DFT results

We ran r2SCAN on Au2 Y1 Zn4 (Cmmm) and found that its ΔHf is -0.42 eV/atom.
We ran r²SCAN+rVV10 on Cl7 Ge2 Rb3 (I4/mmm) and found that its ΔHf is -1.65 eV/atom.
We ran r²SCAN+U on Ca1 Cu1 O7 P2 (P-1) and found that its ΔHf is -2.51 eV/atom.
When Fe3 Ni1 (Pm-3n) is calculated with r2SCAN, the ΔHf is -0.03 eV/atom.
When Au2 Sb1 (C2/m) is calculated with r2SCAN, the ΔHf is 0.02 eV/atom.
When Br1 S4 V1 (C2/c) is calculated with r²SCAN+rVV10, the ΔHf is -0.54 eV/atom.
We ran r2SCAN on Ca2 O2 Sb2 Se3 (C2/m) and found that its ΔHf is -1.64 eV/atom.
When Rb2HgGeO4 (I-4) is calculated with r2SCAN, the ΔHf is -1.50 eV/atom.
When La2Co2GaC (Immm) is calculated with r2SCAN, the ΔHf is -0.35 eV/atom.
When Li1 Na3 O6 Sn2 (C2/m) is calculated with r2SCAN, the ΔHf is -1.97 eV/atom.
When Ca2 Ir1 Li3 O6 (C2/m) is calculated with r2SCAN, the ΔHf is -2.13 eV/atom.
When KGdMgSe3 (Cmcm) is calculated with r²SCAN+rVV10, the ΔHf is -1.77 eV/atom.
When In2GaAlTe4 (C2) is calculated with r²SCAN+rVV10, the ΔHf is -0.32 eV/atom.
We ran r2SCAN on Ac1 Bi1 Cd2 O6 (R3) and found that its ΔHf is -1.76 eV/atom.
We ran r²SCAN+rVV10 on Br3 Cd2 Cl4 Cs3 (Immm) and found that its ΔHf is -1.78 eV/atom.
When Au4 Ca5 Pt1 (P4/mmm) is calculated with r2SCAN, the ΔHf is -0.84 eV/atom.
When NaCuInCl6 (C2) is calculated with r²SCAN+rVV10, the ΔHf is -1.38 eV/atom.
We ran r2SCAN on Gd1 In2 Pd1 (Cmcm) and found that its ΔHf is -0.74 eV/atom.
We ran r2SCAN on Ge2 Pd1 Pt1 Sr1 (I-4m2) and found that its ΔHf is -0.77 eV/atom.
When Al5 Ga2 (R-3m) is calculated with r2SCAN, the ΔHf is 0.16 eV/atom.
When Fe1 Mg1 Pd1 Pt1 (F-43m) is calculated with r2SCAN, the ΔHf is -0.47 eV/atom.
We ran r2SCAN on Ag5 In5 Sr2 (Pmmm) and found that its ΔHf is -0.30 eV/atom.
When Li1 Rb3 Se2 (Ibam) is calculated with r²SCAN+rVV10, the ΔHf is -1.26 eV/atom.
When C15H12Au2Cl6N4 (P-1) is calculated with r²SCAN+rVV10, the ΔHf is -0.09 eV/atom.